Simulation summary

Li$_6$LaAs$_3$ (space group R3m) by r2SCANh -> computed bandgap energy 1.8 eV